With r2SCAN, we obtain for ZnMnLa2As2O2 [P-4m2, No. 115] an energy above the ground-state hull of 0.0 meV per atom, a cohesive energy (E_coh) of 5.14 eV/atom and a ρ_calc of 6.28 g/cm³.
With r2SCAN, we obtain for Sn12MgCa3 [P4/mmm, No. 123] a minimum magnesium–tin bond distance d_min of 3.26 Å, a nearest-neighbour Sn–Sn distance of 3.26 Å and a minimum calcium–tin bond distance d_min of 3.33 Å.